First-principles data

Pb2CrReO6 (space group Fm-3m, No. 225); r2SCAN (remark: doubtful: it includes the strain energy of another functional's geometry); formation energy per atom: -1.7 eV/atom
TiVMo2N4 (space group P3m1, No. 156); PBEsol; near-Fermi-level density of states (DOS, window half-width ≈ 0.2 eV): 0.511 states/eV per atom; shear modulus (VRH average): 232.8 GPa; Young's modulus (Voigt–Reuss–Hill average): 570.3 GPa; elastic stiffness c11: 613.4 GPa; elastic stiffness c12: 183.2 GPa; elastic stiffness c13: 189.9 GPa
ordered Mg0.75Hg0.25Te (space group P-43m, No. 215), indium-for-mercury substitution (In_Hg), 1 of 4 replaced; Hartree-Fock (remark: doubtful); cell spin magnetic moment: 1 μ_B
Sc3PtZn3Si2 (space group P31m), neutral Sc vacancy, 27-atom cell; N12; near-Fermi-level density of states (DOS, window half-width ≈ 0.4 eV): 0.454 states/eV per atom
In5GaP6 (space group P3m1, No. 156), neutral antisite gallium on the phosphorus sublattice (Ga_P) (site 1 of 6), 36-atom supercell; r2SCAN (remark: doubtful); cell spin magnetic moment: 0.124 μ_B; largest local spin magnetic moment μ_spin: 0.017 μ_B
SrAgVTe3 (space group P21/m, No. 11), (0 1 0)-oriented surface, 8.4 Å thick film; PBEsol; total magnetic moment per atom: 0.3 Bohr magnetons per atom
HfTaNbC3 (space group P3m1, No. 156), neutral interstitial oxygen atom (O_i), vs. pure elements, 48 atoms/cell; MACE-MPA-0 (machine-learned potential); defect formation enthalpy ΔHf: 0.9 eV
BaCuCrTe3 (space group P21/m, No. 11); MACE-MPA-0 (machine-learned potential); lowest ω_opt(Γ) (< 0 if imaginary): 35.05 cm-1
ThNAt (space group P4/nmm, No. 129), atomically thin sheet, 2L; rVV10; orientationally averaged effective hole mass (harmonic average): 0.351 m₀
MgY3Cu8 (space group Cm, No. 8), neutral vacancy on the copper sublattice (V_Cu) (site 1 of 4), 36-atom supercell; PBEsol; near-Fermi-level density of states (DOS, window half-width ≈ 0.4 eV): 0.621 states/eV per atom
Ca2Pt2In (space group C2/c, No. 15), (1 0 0)-oriented surface, 9.7 Å thick film; BEEF-vdW; near-Fermi-level density of states (DOS, window half-width ≈ 0.2 eV): 0.515 states/eV per atom
SrCuGa2Al (space group I-4m2, No. 119); PBEsol (remark: without LO-TO splitting); highest optical phonon frequency at Γ: 278 cm-1
HfZrMoZn (space group P4mm, No. 99), (1 1 0)-oriented surface, 11.9 Å thick film; r2SCAN+SOC; near-Fermi-level density of states (DOS, window half-width ≈ 0.2 eV): 0.961 states/eV per atom
Zr6VSb2 (space group P31m, No. 157), silicon-for-antimony substitution (Si_Sb), 1 of 6 replaced; MS-PBEl (remark: doubtful: it includes the strain energy of another functional's geometry); substitution energy: 0.4 eV
ZnSnPSb (space group I212121, No. 24), selenium-for-phosphorus substitution (Se_P), 1 of 8 replaced; LDA (remark: doubtful: it includes the strain energy of another functional's geometry); substitution energy: -0.1 eV
ordered Hf0.4Zr0.2Ti0.4S2 (space group C2/m, No. 12), atomically thin sheet, 2L; r2SCAN+D3(BJ); avg. NN distance rNN: 2.468 Å; thickness excluding van der Waals radii: 8.761 Å; mean interlayer d-spacing: 5.814 Å